Calculated properties

TaNbSb2 [Imm2], (010) surface, 7.4 Å film
functional: DFT-PBE
remark: doubtful: it includes the strain energy of another functional's geometry
surface formation energy: 1.58 J m-2

intermetallic MgAg₃ [I4/mmm], (100) face, 4.1 Å thick
functional: DFT-PBE
remark: doubtful: it includes the strain energy of another functional's geometry
surface formation energy: 0.88 J m-2

β-MoSi₂ [P6₂22], (0001) face, 6.6 Å thick
functional: DFT-r2SCAN
surface formation energy: 2.15 J m-2

anatase-type ZrO₂, (001) face, 10.8 Å thick
functional: DFT-PBEsol
remark: doubtful: it includes the strain energy of another functional's geometry
surface formation energy: 1.25 J m-2
expt.: ZrO2 (monoclinic, P21/c): mean surface energy = 1.9 J/m² (surface enthalpy, derived from calorimetric data)

Ga2AlAs2Sb [I-4m2], (100) surface, 6.3 Å film
functional: MS2
remark: doubtful: it includes the strain energy of another functional's geometry
surface formation energy: 0.73 J m-2

Bi₂O₂Se [I4/mmm], (101) face, 3.7 Å thick
functional: DFT-PBE
remark: doubtful: it includes the strain energy of another functional's geometry
surface formation energy: 0.29 J m-2

ScAlO3 [C2/m], (001) surface, 12.8 Å film
functional: DFT-PBEsol
remark: doubtful: it includes the strain energy of another functional's geometry
surface formation energy: 1.03 J m-2

Sr2F3Cl [R3m], (11-20) surface, 8.3 Å film
functional: PET-MAD-S 1.6 (machine-learned potential)
surface formation energy: 0.55 J m-2

CdPbSeTe [P3m1], (11-20) face, 9.2 Å thick
functional: PET-OMAD-S+D3(BJ) (machine-learned potential)
surface formation energy: 0.35 J m-2

intermetallic Zr₃Ga₂ [P4/mbm], (100) face, 10.9 Å thick
functional: DFT-PBE
remark: doubtful: it includes the strain energy of another functional's geometry
surface formation energy: 1.97 J m-2

GaAlP₂ (gallium aluminum phosphide) [R3m], (11-20) face, 3.9 Å thick
functional: DFT-PBEsol
remark: doubtful: it includes the strain energy of another functional's geometry
surface formation energy: 0.75 J m-2

TiSi [Cmmm], (010) surface, 6.3 Å film
functional: PET-OMat-S (machine-learned potential)
surface formation energy: 1.02 J m-2

LiBSe₂ [P3m1], (11-20) face, 5.3 Å thick
functional: PET-MAD-S 1.6 (machine-learned potential)
surface formation energy: -0.09 J m-2

wurtzite BP, (11-20) face, 4.8 Å thick
functional: LAK
remark: doubtful: it includes the strain energy of another functional's geometry
surface formation energy: 1.81 J m-2

A-type Y₂O₃, (11-20) face, 3.6 Å thick
functional: RPBE
surface formation energy: 1.05 J m-2
expt.: Y2O3 (cubic, Ia-3): mean surface energy = 1.66 J/m² (surface enthalpy)

intermetallic NbWMo [Fmm2], (010) face, 9.0 Å thick
functional: DFT-PBE
remark: doubtful: it includes the strain energy of another functional's geometry
surface formation energy: 2.79 J m-2

AgCrTe₂ (silver chromium telluride) [R3m], (11-20) face, 8.2 Å thick
functional: MACE-MPA-0 (machine-learned potential)
surface formation energy: 0.33 J m-2

intermetallic CuAl₃ [Pm-3m], (111) face, 11.4 Å thick
functional: DFT-PBEsol
remark: doubtful: it includes the strain energy of another functional's geometry
surface formation energy: 0.94 J m-2

hcp Pd [P63/mmc], (0001) surface, 4.6 Å film
functional: MEAM (force field)
surface formation energy: 1.38 J m-2
expt.: Pd (fcc, Fm-3m): mean surface energy = 2.1 J/m²

In₂AlSb₃ (indium aluminum antimonide) [P3m1], (11-20) face, 4.5 Å thick
functional: DFT (LDA)
remark: doubtful: it includes the strain energy of another functional's geometry
surface formation energy: 0.51 J m-2

wurtzite GaAs, (11-20) face, 8.0 Å thick
functional: PET-MAD-S 1.6 (machine-learned potential)
surface formation energy: 0.60 J m-2
expt.: GaAs (F-43m): surface energy = 0.87 J/m² ((110) face, fracture energy, fracture experiments)

orthorhombic NiGe, (100) face, 8.1 Å thick
functional: DFT-PBE
surface formation energy: 1.69 J m-2

RbMo₃Te₃ (rubidium molybdenum telluride) [P6₃/m], (0001) face, 6.9 Å thick
functional: DFT-PBEsol
surface formation energy: 0.80 J m-2

HfNb2CN2 [Imm2], (010) surface, 8.8 Å film
functional: DFT-PBEsol
surface formation energy: 1.81 J m-2

β-Sn₃N₄ [P6₃/m], (0001) face, 5.2 Å thick
functional: DFT-PBEsol
surface formation energy: 1.72 J m-2

FeNiP₄ (iron nickel phosphide) [P2/m], (110) face, 5.0 Å thick
functional: DFT (LDA)
remark: doubtful: it includes the strain energy of another functional's geometry
surface formation energy: 1.08 J m-2

MgIn3 [I4/mmm], (100) surface, 4.6 Å film
functional: PBE+D3(BJ)
remark: doubtful: it includes the strain energy of another functional's geometry
surface formation energy: 0.75 J m-2

In2AlP3 [Cc], (010) surface, 3.5 Å film
functional: DFT-r2SCAN
surface formation energy: 0.57 J m-2

SiCO₄ [C222₁], (110) face, 13.5 Å thick
functional: DFT-PBE
surface formation energy: 0.02 J m-2

GaAl2AsSb2 [P3m1], (11-20) surface, 8.6 Å film
functional: DFT-r2SCAN
remark: doubtful: it includes the strain energy of another functional's geometry
surface formation energy: 0.61 J m-2

LiNbO₂ (lithium niobium oxide) [P6₃/mmc], (11-20) face, 4.3 Å thick
functional: r²SCAN+D3(BJ)-ATM
remark: doubtful: it includes the strain energy of another functional's geometry
surface formation energy: 2.57 J m-2

CsO3Cl [Pmn21], (100) surface, 16.4 Å film
functional: MACE-MPA-0 (machine-learned potential)
surface formation energy: 0.22 J m-2